Calculated properties

With ωB97M-V//r2SCAN+rVV10, we obtain for tetrakis(tert-butoxo)hafnium adsorbed on a full inhibitor layer of acetic acid (bound by AcOH + OH* → C2H3O2* + H2O; 3.4 per nm²), less one molecule per cell, on amorphous SiO2 surface with an OH density of 4.1 nm⁻² (1.45 nm² supercell) (remark: not checked against measurements; one patch of a glass that a learned potential made; the slab has a lower form) a molecular adsorption energy (negative if bound) of -1.22 eV. Calculations on bis(ethylcyclopentadienyl)ruthenium adsorbed on a full inhibitor layer of trimethoxy(propyl)silane (bound by Si(nPr)(OMe)3 → SiC6H15O3* + ½ H2; 1.9 per nm²), less one molecule per cell, on bare Ru(0001) (1.57 nm² cell) with rev-vdW-DF2//r2SCAN+rVV10 (remark: not checked against measurements) yield a molecular adsorption energy (negative if bound) of -0.83 eV. Calculations on bis(cyclopentadienyl)ruthenium adsorbed on a full inhibitor layer of acetylacetone (enol) (bound by Hacac → C5H7O2* + ½ H2; 2.7 per nm²), less one molecule per cell, on bare Cu(111) (1.48 nm² cell) with optB88-vdW//r2SCAN+rVV10 (remark: not checked against measurements) yield a molecular adsorption energy (negative if bound) of -1.12 eV. Calculations on FC6H4NH2 adsorbed on bare (110) face of tungsten (1.13 nm² supercell) with rev-vdW-DF2//r2SCAN+rVV10 (remark: this method missed its lab check on desorption) yield a molecular adsorption energy (negative if bound) of -3.06 eV. With optB88-vdW//r2SCAN+rVV10, we obtain for tetrakis(dimethylamido)molybdenum adsorbed on a full inhibitor layer of bis(dimethylamino)dimethylsilane (bound by SiMe2(NMe2)2 + H* → SiC4H12N* + C2H7N; 1.8 per nm²) on amorphous Al2O3 surface with an OH density of 7.2 nm⁻² (1.11 nm² supercell) (remark: not checked against measurements; one patch of a glass that a learned potential made; the slab has a lower form) a molecular adsorption energy (negative if bound) of -0.84 eV. Calculations on HfCl4 adsorbed on a full inhibitor layer of butanethiol (bound by BuSH → C4H9S* + ½ H2; 5.6 per nm²) on bare TiN(100) surface (1.78 nm² supercell) with optB88-vdW//r2SCAN+rVV10 (remark: not checked against measurements; the reference layer relaxed to a lower form) yield a molecular adsorption energy (negative if bound) of -0.44 eV. Calculations on tricarbonyl(2,3-dimethylbutadiene)ruthenium adsorbed on amorphous HfO2 surface with an OH density of 6.7 nm⁻² (1.19 nm² supercell) with r2SCAN+rVV10 (remark: not checked against measurements; one patch of a glass that a learned potential made) yield a molecular adsorption energy (negative if bound) of -1.09 eV. Calculations on bis(ethylcyclopentadienyl)ruthenium adsorbed on a full inhibitor layer of acetylacetone (enol) (bound by Hacac + NH2* → C5H7O2* + NH3; 3.4 per nm²) on a-Si3N4 surface bearing 4.3 NH2 groups and 4.3 NH groups per nm² (1.16 nm² supercell) with optB88-vdW//r2SCAN+rVV10 (remark: not checked against measurements; one patch of a glass that a learned potential made; the slab has a lower form) yield a molecular adsorption energy (negative if bound) of -0.95 eV.